Calculated properties

ScHf2N in P6_3/mmc, #194 by GGA-PBEsol -> ΔH_f -0.93 eV atom⁻¹
YAlCO in R-3m by r2SCAN meta-GGA -> volume per atom 13.4 A^3/atom
C16H8F6O6S2 in P-1, #2, at 1.5 gigapascals by r²SCAN+D3(BJ) (remark: doubtful) -> harmonic mean of the directional hole effective masses 2.104 m_e
Ga2ZnTi in P4/mmm, #123 by GGA-PBEsol -> K_0 118 GPa
ZnMgRu2Cr in Pmmn, #59, +1.5% (100) biaxial strain by SevenNet-0 (machine-learned potential) -> volume per atom 14.2 A^3/atom
PtHf2Se6 in R-3, #148 by GLLB-SC -> harmonic mean of the directional hole effective masses 0.359 m_e
PdAuBaGe2 in I-4m2, #119 by SevenNet-0 (machine-learned potential) (remark: without LO-TO splitting) -> maximum zone-center phonon frequency (no LO-TO splitting) 151 cm^-1
PtSn2S6 in C2/m, #12 by HSE06+D3 -> theoretical band-gap energy 2.31 eV
LiC2O2 in C2/m, #12 by HSE06 hybrid DFT -> ΔH_f -1.13 eV atom⁻¹
RuPt3Al4 in P4/mmm by HSE06 hybrid DFT -> K_0 212 GPa
C6H14Se5 in C2, #5, at 3 gigapascals by rVV10 -> theoretical band-gap energy 2.37 eV
Sn2H2Cl4 in P21/c by DFT-LDA -> volume per atom 20.7 A^3/atom